According to r2SCAN with semicore states, a Ga atom (bonded to 4 O at 1.86 to 1.87 Å) in amorphous In-Ga-Zn oxide (In:Ga:Zn = 1:4:1) (defect-free, quenched sample 4) (remark: such values missed their lab check; a learned potential made the glass) has a gallium-71 quadrupolar coupling C_Q of 12.3 MHz.
According to r²SCAN, a Ga atom (bonded to 4 O; to 5 O without the defect; 3.17 Å from the defect) at an O vacancy holding one H (charge -1; as H on metal; the missing O was bonded to 2 In and 1 Ga; nearest metals Ga at 1.6 Å, In at 2.4 Å, In at 2.5 Å, Ga at 3.2 Å and Ga at 3.4 Å) in amorphous In-Ga oxide (In:Ga = 1:2) (remark: such values missed their lab check; a learned potential made the glass; metals trap two of the electrons, and in HSE06 such forms are almost never as stable as charge +1; includes a lasting rearrangement of the glass) has a gallium-71 quadrupolar coupling C_Q of -29.6 MHz and a η (EFG) of 0.75.
According to LAK on r2SCAN geometries, a Ga atom (bonded to 5 O; 3.87 Å from the defect) at an O vacancy (charge +2; the missing O was bonded to 3 Ga; nearest metals Ga at 2.4 Å, Ga at 2.7 Å, Ga at 2.8 Å, Ga at 3.0 Å and Ga at 3.0 Å) in amorphous-phase Ga2O3 (remark: such values missed their lab check; a learned potential made the glass; the sign means little, as η is near 1) has a gallium-71 quadrupolar coupling C_Q of -19.9 MHz.
According to LAK on r2SCAN geometries, a Ga atom (bonded to 5 O at 1.85 to 2.05 Å) in amorphous GaZnO_x (Ga/Zn = 5/1) (quenched structure 6, no defects) (remark: such values missed their lab check; a learned potential made the glass) has a gallium-71 quadrupolar coupling C_Q of -14.7 MHz.
According to r²SCAN, a Ga atom (neighbours O at 1.82, 1.95 and 1.98 Å; H at 1.56 Å; nearest metal Zn at 3.08 Å; 1.56 Å from the defect) at an O vacancy holding one H (charge -1; as H on metal; the missing O was bonded to 3 Ga; nearest metals Ga at 1.7 Å, Ga at 2.0 Å, Ga at 2.2 Å, Ga at 3.0 Å and Zn at 3.3 Å) in amorphous InGaZnO4 (cooled at 3 K/ps) (remark: such values missed their lab check; a learned potential made the glass; metals trap two of the electrons, and in HSE06 such forms are almost never as stable as charge +1) has a gallium-71 quadrupolar coupling C_Q of 27.3 MHz and a η (EFG) of 0.85.
According to LAK on r2SCAN geometries, a Ga atom (bonded to 4 O; 2.44 Å from the defect) at an O vacancy with one H 3.0 Å away (charge -1; as H on metal; the missing O was bonded to 2 Ga and 2 Zn; the metals nearest to the vacant site are Ga at 1.1 Å, Ga at 1.7 Å, Zn at 2.5 Å, Ga at 3.2 Å and Zn at 3.4 Å) in amorphous Ga-Zn oxide (Ga:Zn = 2:1) (remark: such values missed their lab check; a learned potential made the glass; metals trap two of the electrons; includes a lasting rearrangement of the glass) has a gallium-71 quadrupolar coupling C_Q of 21.2 MHz.
At the r²SCAN level, a Ga atom (bonded to 4 O; 3.59 Å from the defect) at interstitial H (charge -1; as H on metal; nearest metals Ga at 1.6 Å, In at 1.9 Å, Ga at 2.9 Å, In at 3.3 Å and Ga at 3.4 Å) in non-crystalline In–Ga–Zn oxide with [In]:[Ga]:[Zn] = 2:3:1 (remark: such values missed their lab check; a learned potential made the glass; usually not the lowest form at this charge; includes a lasting rearrangement of the glass) shows a gallium-71 quadrupolar coupling C_Q of 17.2 MHz and a η (EFG) of 0.46.
According to HSE06 on r2SCAN geometries, a Ga atom (bonded to 4 O; 2.87 Å from the defect) at an O vacancy holding one H (charge +1; as H on metal; the missing O was bonded to 1 In and 2 Ga; nearest metals Ga at 1.6 Å, In at 2.3 Å, Ga at 2.7 Å, Ga at 2.9 Å and Ga at 3.2 Å) in amorphous InGaO_x (In/Ga = 1/5) (remark: such values missed their lab check; a learned potential made the glass; includes a lasting rearrangement of the glass) has a gallium-71 quadrupolar coupling C_Q of 26.5 MHz.